crystal  system  functional  remark  initial-state chemical shift of the O 1s binding energy from its mean in the defect-free film [eV]  initial-state oxygen 1s core-electron binding energy minus that of the same atom without the defect [eV]
a-InGaZnO4  O atom (bonded to 2 In and 1 Ga; 2.98 Å from the defect) at an O vacancy holding one H (charge +1; as H on metal; the missing O was bonded to 2 In and 1 Ga; nearest metals Ga at 1.8 Å, In at 2.2 Å, In at 3.0 Å, Ga at 3.7 Å and Ga at 3.7 Å)  r2SCAN  not checked against measurements; a learned potential made the glass; without the cell's charged background, about 0.2 eV higher per unit of positive charge; with the core hole its sign may differ  0.18  0.07